First-principles data

| compound | symmetry | system | theory | remark | formation enthalpy [eV] |
|---|---|---|---|---|---|
| Cu8Sn | I4/mmm | neutral Sn-on-Cu antisite (next to 10 Cu and 2 Sn), 27-atom cell, Cu-rich | r2SCAN+SOC | doubtful: it includes the strain energy of another functional's geometry | 0.96 |
| Hf4ZrSSe9 | P3m1 | neutral Zr-on-Hf antisite (site 3 of 4), 45-atom cell, from the pure elements | HSE06+D3(BJ) | doubtful: it includes the strain energy of another functional's geometry | -0.03 |
| Zr6RhSn | Pm-3 | neutral Rh vacancy, 32-atom cell, from the pure elements | r2SCAN | - | 3.81 |
| MgLa12In3 | P4/mmm | neutral vacancy on the lanthanum sublattice (site 1 of 5), relative to the pure elements, supercell of 32 atoms | r2SCAN | - | 0.84 |
| Ga2Al3N4P | R3m | neutral vacancy on the aluminum sublattice (site 2 of 3), relative to the pure elements, supercell of 30 atoms | PET-OMAD-S (machine-learned potential) | - | 0.56 |
| Ga6AlP5As2 | Cm | neutral As vacancy (site 1 of 2), 42-atom cell, from the pure elements | PBEsol+D3(BJ) | doubtful: it includes the strain energy of another functional's geometry | 3.53 |
| Nb2NiSi2 | Immm | neutral antisite nickel on the niobium sublattice, relative to the pure elements, supercell of 35 atoms | HSE06 | doubtful: it includes the strain energy of another functional's geometry | 2.62 |
| Zn4SSe2Te | Amm2 | neutral Zn vacancy (next to 2 S and 2 Se), 32-atom cell, from the pure elements | PBEsol | - | 2.59 |
| MoNiCu | P-6m2 | neutral antisite molybdenum on the copper sublattice, relative to the pure elements, supercell of 36 atoms | PBEsol | doubtful | 1.42 |
| KTaS5 | P2_1/c | neutral vacancy on the potassium sublattice (9-fold site), relative to the pure elements, supercell of 56 atoms | HSE06 | doubtful: it includes the strain energy of another functional's geometry | 3.89 |
| Ta2AgAl3 | P63/mmc | neutral Al-on-Ag antisite, 36-atom cell, from the pure elements | PET-OMAD-S (machine-learned potential) | - | -0.10 |
| GaAl2AsSb2 | Cm | neutral antisite antimony on the aluminum sublattice (next to 1 As and 3 Sb), relative to the pure elements, supercell of 36 atoms | r2SCAN | - | 2.35 |
| Ni2Al9 | P21/c | neutral Al vacancy (site 5 of 5), 44-atom cell, Al-rich | SevenNet-l3i5 (machine-learned potential) | - | 0.87 |
| CuTi4InSe8 | I-4m2 | neutral vacancy on the selenium sublattice (next to 1 In and 3 Ti), relative to the pure elements, supercell of 28 atoms | BLYP | doubtful: it includes the strain energy of another functional's geometry | 1.15 |
| ordered In0.75Ga0.25Te0.5Se0.5 | R3m | neutral antisite selenium on the tellurium sublattice (site 1 of 2), relative to the pure elements, supercell of 32 atoms | r2SCAN+D3(BJ) | - | -0.55 |
| Pb7STe6 | P-1 | neutral vacancy on the lead sublattice (site 1 of 4), relative to the pure elements, supercell of 28 atoms | MACE-MPA-0 (machine-learned potential) | - | 1.44 |
| SrMoF6 | Fm-3m | neutral vacancy on the strontium sublattice, relative to the pure elements, supercell of 32 atoms | PBEsol | - | 5.93 |
| MgTi2C | R-3m | neutral vacancy on the magnesium sublattice, relative to the pure elements, supercell of 28 atoms | r2SCAN+D3(BJ) | - | 1.86 |
| 2H-niobium diselenide | - | neutral vacancy on the selenium sublattice, Se-rich limit, 24-atom supercell | rev-vdW-DF2 | - | 2.39 |
| Ca2IrPt3Si4 | P-4m2 | neutral vacancy on the silicon sublattice (site 2 of 3), relative to the pure elements, supercell of 30 atoms | SevenNet-l3i5 (machine-learned potential) | - | 1.03 |
| GeSi3C3Sn | Pm | neutral antisite tin on the germanium sublattice, relative to the pure elements, supercell of 32 atoms | SevenNet-l3i5 (machine-learned potential) | - | 1.20 |
| PdAgO3 | Cmmm | neutral antisite palladium on the silver sublattice (8-fold site), relative to the pure elements, supercell of 30 atoms | HSE06 | doubtful: it includes the strain energy of another functional's geometry | -0.54 |
| La2YLuO6 | R3 | neutral vacancy on the lanthanum sublattice (site 1 of 2), relative to the pure elements, supercell of 30 atoms | r2SCAN | - | 13.09 |
| Ni9SiSb2 | P4/mmm | neutral Si vacancy, 48-atom cell, from the pure elements | PBEsol | - | 3.19 |